- AuHgNaSe2 [Pccm]: r2SCAN+rVV10 field gradient Vzz (Na) -0.27 ×10²¹ V/m², field gradient's asymmetry (Na) 0.93, quadrupole coupling size (Na) 0.667 MHz, highest NQR line (Na) 0.378 MHz, field gradient Vzz (Se) -7.77 ×10²¹ V/m², field gradient's asymmetry (Se) 0.89